Simulation summary

Calculations on the (111) surface of L12 Pt3Sn (Pm-3m) (6.9 Å film) with WC (remark: doubtful: it includes the strain energy of another functional's geometry) yield a specific surface energy of 1.48 J/m².
Calculations on monoclinic Sc3Te4 (#12) with r2SCAN+D3(BJ)-ATM yield a computed bandgap of 0.00 eV.
Calculations on the (10-10) surface plane of rhombohedral GaIn2AgSc4 (#166) (t_film = 5.6 Å) with r²SCAN yield a nearest-neighbor distance averaged over all atoms of 2.880 angstrom, a film thickness measured between the outermost atomic centers of 4.197 angstrom and a minimum distance between any two atoms of 2.731 angstrom.
With GFN1-xTB (tight binding), we obtain for Ga8P6AsSb (Amm2) a bulk modulus B of 66 GPa.
Calculations on a neutral interstitial N atom (N_{i}) in tetragonal Ni4MnY2P3 (#115) (40-atom simulation cell, with respect to the elemental phases) with GGA-PBEsol yield an energy of formation of 0.86 eV.
With r²SCAN, we obtain for rhombohedral AgRu2Y4 (#166) an a of 4.890 angstrom, a lattice parameter c of 23.42 angstrom, a mass per unit volume of 6.836 g cm⁻³, a nearest-neighbor distance averaged over all atoms of 2.914 angstrom and a minimum distance between any two atoms of 2.876 angstrom.
With vdW-DF-cx, we obtain for the (001) surface plane of monoclinic Ni6Pd2Fe (#12) (t_film = 10.8 Å) a density of states within about 0.2 eV of the Fermi energy of 1.229 states/eV per atom, a spin polarisation of the electronic states near the Fermi level of -74.67 % and a largest on-site spin moment of 2.873 μB.
With HSE, we obtain for a thin film exposing the (100) face of AuPtLaSi2 (≈11-Å-thick layer with the outermost Au substituted by Zn, indices in the ordered crystal's lattice basis) a work function of 4.15 eV.
Calculations on the (110) surface plane of tetragonal AgPt2Mo (#123) (t_film = 7.9 Å) with HSE (remark: doubtful: it includes the strain energy of another functional's geometry) yield a specific surface energy of 2.11 J/m².
With HSE, we obtain for In substituting for Zn in Mg2HgZnTe4 (P-4m2) (1 in 4) (remark: doubtful: it includes the strain energy of another functional's geometry) a substitution energy of 1.16 eV.
Calculations on a Hg-on-In substitution (Hg_{In}) (next to 4 As) in monoclinic Al5In2P2As5 (#8) (1-in-6 replacement) with optB88-vdW (remark: doubtful: it includes the strain energy of another functional's geometry) yield a substitution energy of 1.21 eV.
Calculations on ZrTiSe2S2 (P2/m) with HSE06+D3(BJ) yield a computed bandgap of 0.65 eV.
With r²SCAN, we obtain for the (001) surface plane of tetragonal TaBa2O4 (#139) (t_film = 13.3 Å) a work function of 2.67 eV.
Calculations on a (110) film of CoTi2Se4 (about 10 Å thick, with S for the outermost Se) with optPBE-vdW yield a magnetic moment per atom of 0.14 μB per atom.
With r²SCAN, we obtain for orthorhombic IrBaP (#64) a density of states within about 0.4 eV of the Fermi energy of 0.434 states/eV per atom.
Calculations on a neutral missing Cd atom (v_{Cd}) in tetragonal CdCs3H5 (#140) (36-atom simulation cell, with respect to the elemental phases) with DFT-LDA (remark: doubtful: it includes the strain energy of another functional's geometry) yield an energy of formation of 1.42 eV.
With rMS-RPBEl, we obtain for an In-on-Bi substitution (In_{Bi}) in tetragonal Bi2Ca4Sb (#122) (1-in-8 replacement) a density of states within about 0.4 eV of the Fermi energy of 0.233 states/eV per atom.
With HSE, we obtain for VRuAg2 (P4/nmm) a computed bandgap of 0.00 eV.
Calculations on monoclinic Al6Ga4P2Sb3As5 (#5) with TASK (remark: doubtful) yield an effective mass of electrons of 0.21 m0.
Calculations on a neutral interstitial Cu atom (Cu_{i}) in monoclinic NbTeBr3 (#13) (40-atom simulation cell, with respect to the elemental phases) with PET-OMat-S+D3(BJ) (machine-learned potential) yield an energy of formation of 0.59 eV.
Calculations on a nanosheet of rhombohedral SnSe2 (#166) (3 monolayers) with PBEsol+D3(BJ) yield a computed direct band gap of 0.905 eV. In experiments on bulk SnSe2 (CdI2 type (C6), P-3m1), the smallest direct gap is 1.62 eV (direct transition, optical absorption).
Calculations on a neutral missing Ge atom (v_{Ge}) in tetragonal BaGeP2 (#122) (32-atom simulation cell, with respect to the elemental phases) with HSE (remark: doubtful: it includes the strain energy of another functional's geometry) yield an energy of formation of 3.66 eV.
Calculations on Pb2GeBr6 (P-31m) with rVV10 yield a bulk modulus B of 19 GPa.
With PBEsol+DMFT, we obtain for tetragonal Nb3O2N (#123) a largest lasting magnetic moment of any d shell in the paramagnetic regime of 0.030 μB, a largest instantaneous d-shell magnetic moment of 1.583 μB and a quasiparticle mass enhancement 1/Z of 1.093.
Calculations on the (101) surface plane of tetragonal RhCa2 (#140) (t_film = 6.9 Å) with GGA-PBEsol yield a specific surface energy of 0.79 J/m².
Calculations on tetragonal ZnCo3 (#123) with r²SCAN yield a volume per atom of 11.4 Å^3/atom.
With HISS, we obtain for the (010) surface of Ru3Co2Ni2 (Cm) (6.4 Å film) (remark: doubtful: the run may have ended in a false, metastable or unconverged electronic or spin state) a density of states within about 0.2 eV of the Fermi energy of 0.263 states/eV per atom, a spin polarisation of the electronic states near the Fermi level of -4.47 % and a largest on-site spin moment of 2.458 μB.
Calculations on the (101) surface plane of tetragonal PtRh4Ta5 (#123) (t_film = 5.6 Å) with HSE yield a density of states within about 0.2 eV of the Fermi energy of 0.738 states/eV per atom.
Calculations on the (100) surface of rutile VO2 (P42/mnm) (4.5 Å film) with r²SCAN yield a density of states within about 0.2 eV of the Fermi energy of 0.357 states/eV per atom, a spin polarisation of the electronic states near the Fermi level of 100 % and a largest on-site spin moment of 1.103 μB.
Calculations on a neutral Nb-on-vanadium antisite defect (Nb_{V}) in rhombohedral VNb2N3 (#155) (24 atoms/cell) with GGA-PBEsol yield a density of states within about 0.4 eV of the Fermi energy of 0.176 states/eV per atom.
With BLYP, we obtain for Si substituting for Ga in Y2IrGa3 (P63/mmc) (1 in 18) a density of states within about 0.4 eV of the Fermi energy of 0.615 states/eV per atom.
Calculations on tetragonal Ga4Pt3Sr (#123) with HSE yield a formation energy per atom of -0.83 eV atom⁻¹.